Calculated properties

I-42d CuAlSe2(110) on F-43m CdTe(110) by r2SCAN+rVV10 with HSE06 band edges -> valence offset (film less substrate) -0.0105 eV, conduction offset (film less substrate) 1.01 eV
Sr₂ZnN₂(110) [I4/mmm] deposited on Na₃AgO₂(011) [Ibam], coincidence cell 2 by r2SCAN+rVV10 with HSE06 band edges -> valence offset (film less substrate) 0.591 eV, conduction offset (film less substrate) -0.0830 eV
Fm-3m BaF2(110) on P3121 Te(10-10), fit 2 by r2SCAN+rVV10 with HSE06 band edges -> valence offset (film less substrate) -4.07 eV, conduction offset (film less substrate) 4.35 eV
TbNiSb(110) [F4̄3m] deposited on aluminum phosphide (110) [F4̄3m] by r2SCAN+rVV10 with HSE06 band edges (remark: 4f levels left out) -> valence offset (film less substrate) 1.34 eV, conduction offset (film less substrate) -0.479 eV
Pm-3m CsBr(110) on R3m CsGeI3(11-20) by r2SCAN+rVV10 with HSE06 band edges -> valence offset (film less substrate) -0.868 eV, conduction offset (film less substrate) 3.63 eV
magnesium bromide (0001) [P3̄m1] deposited on Cu₂MgSiSe₄(010) [Pmn2₁] by r2SCAN+rVV10 with HSE06 band edges -> valence offset (film less substrate) -2.36 eV, conduction offset (film less substrate) 0.985 eV
Pnma SnS(100) on R-3m RbLuS2(10-14), fit 2 by r2SCAN+rVV10 with HSE06 band edges -> valence offset (film less substrate) 0.965 eV, conduction offset (film less substrate) -1.04 eV
barium tungstate (001) [I4₁/a] deposited on gallium phosphide (100) [F4̄3m], coincidence cell 2 by r2SCAN+rVV10 with HSE06 band edges -> valence offset (film less substrate) -4.45 eV, conduction offset (film less substrate) -0.445 eV
Ibam SiS2(010) on Fm-3m RbF(100) by r2SCAN+rVV10 with HSE06 band edges -> valence offset (film less substrate) 0.800 eV, conduction offset (film less substrate) -3.07 eV
P63mc AlN(11-20) on P41212 SiO2(101), fit 2 by r2SCAN+rVV10 with HSE06 band edges -> valence offset (film less substrate) 2.27 eV, conduction offset (film less substrate) 0.362 eV
titanium dioxide (100) [P4₂/mnm] deposited on As₂SO₆(001) [P2₁2₁2] by r2SCAN+rVV10 with HSE06 band edges -> valence offset (film less substrate) 0.282 eV, conduction offset (film less substrate) -2.06 eV
copper gallium diselenide (110) [I4̄2d] deposited on copper indium sulfide (110) [I4̄2d] by r2SCAN+rVV10 with HSE06 band edges -> valence offset (film less substrate) 0.249 eV, conduction offset (film less substrate) 0.425 eV
scandium oxysulfide (0001) [P6₃/mmc] deposited on carbon(100) [Fd3̄m] by r2SCAN+rVV10 with HSE06 band edges -> valence offset (film less substrate) -1.75 eV, conduction offset (film less substrate) -3.81 eV
gallium phosphide (110) [F4̄3m] deposited on Si₃Ge(112) [P4̄m2] [diamond structure (110)] by r2SCAN+rVV10 with HSE06 band edges -> valence offset (film less substrate) -0.635 eV, conduction offset (film less substrate) 0.753 eV
potassium zinc fluoride (100) [Pm3̄m] deposited on calcium zirconate (010) [Pnma] by r2SCAN+rVV10 with HSE06 band edges -> valence offset (film less substrate) -1.72 eV, conduction offset (film less substrate) -0.971 eV
lead chlorofluoride (001) [P4/nmm] deposited on germanium(100) [Fd3̄m], coincidence cell 3 by r2SCAN+rVV10 with HSE06 band edges -> valence offset (film less substrate) -3.48 eV, conduction offset (film less substrate) 0.138 eV
silica(101̄1) [P3₂21] deposited on germanium dioxide (011̄1) [P3₁21], coincidence cell 4 by r2SCAN+rVV10 with HSE06 band edges -> valence offset (film less substrate) -0.0480 eV, conduction offset (film less substrate) 2.38 eV
P-6m2 GaSe(0001) on Fm-3m CaF2(111) by r2SCAN+rVV10 with HSE06 band edges -> valence offset (film less substrate) 3.92 eV, conduction offset (film less substrate) -3.79 eV
magnesium aluminate (100) [Fd3̄m] deposited on hafnium oxide (001) [P4₂/nmc] by r2SCAN+rVV10 with HSE06 band edges -> valence offset (film less substrate) -1.01 eV, conduction offset (film less substrate) -0.0423 eV
potassium chloride (100) [Fm3̄m] deposited on mercuric iodide (001) [P4₂/nmc], coincidence cell 2 by r2SCAN+rVV10 with HSE06 band edges -> valence offset (film less substrate) -0.954 eV, conduction offset (film less substrate) 3.87 eV
beryllium oxide (101̄0) [P6₃mc] deposited on barium peroxide (001) [I4/mmm] by r2SCAN+rVV10 with HSE06 band edges -> valence offset (film less substrate) -1.96 eV, conduction offset (film less substrate) 3.78 eV
Pnna BiTaO4(010) on Pbcm CaNb2O4(010) by r2SCAN+rVV10 with HSE06 band edges -> valence offset (film less substrate) -3.67 eV, conduction offset (film less substrate) -1.55 eV
cuprous oxide (111) [Pn3̄m] deposited on magnesium germanium phosphide (100) [I4̄2d] by r2SCAN+rVV10 with HSE06 band edges -> valence offset (film less substrate) -0.0275 eV, conduction offset (film less substrate) -0.161 eV
beryllium oxide (101̄0) [P6₃mc] deposited on tin monosulfide (100) [Pnma] by r2SCAN+rVV10 with HSE06 band edges -> valence offset (film less substrate) -4.05 eV, conduction offset (film less substrate) 4.32 eV
Fm-3m ThO2(111) on P63/mmc InSe(0001) by r2SCAN+rVV10 with HSE06 band edges -> valence offset (film less substrate) -0.862 eV, conduction offset (film less substrate) 4.05 eV
magnesium aluminate (100) [Fd3̄m] deposited on calcium stannate (010) [Pnma], coincidence cell 2 by r2SCAN+rVV10 with HSE06 band edges -> valence offset (film less substrate) 0.239 eV, conduction offset (film less substrate) 3.30 eV
sodium bromide (100) [Fm3̄m] deposited on gallium germanium telluride (0001) [R3̄m] by r2SCAN+rVV10 with HSE06 band edges -> valence offset (film less substrate) -2.20 eV, conduction offset (film less substrate) 2.33 eV
aluminum fluoride (112̄0) [R3̄c] deposited on hafnium oxide (101̄) [P2₁/c] by r2SCAN+rVV10 with HSE06 band edges -> valence offset (film less substrate) -4.31 eV, conduction offset (film less substrate) 0.771 eV
Ia-3 Gd2O3(110) on I-42d CuBS2(101) by r2SCAN+rVV10 with HSE06 band edges (remark: 4f levels left out) -> valence offset (film less substrate) -1.72 eV, conduction offset (film less substrate) 0.932 eV
barium oxide (100) [Fm3̄m] deposited on tin monoxide (001) [P4/nmm] by r2SCAN+rVV10 with HSE06 band edges -> valence offset (film less substrate) -0.355 eV, conduction offset (film less substrate) 2.63 eV
calcium fluoride (111) [Fm3̄m] deposited on lithium oxide (111) [Fm3̄m] by r2SCAN+rVV10 with HSE06 band edges -> valence offset (film less substrate) -4.93 eV, conduction offset (film less substrate) -2.10 eV
boron nitride (100) [F4̄3m] deposited on BST50(110) [I4mm] [perovskite (100)] by r2SCAN+rVV10 with HSE06 band edges -> valence offset (film less substrate) 1.38 eV, conduction offset (film less substrate) 3.87 eV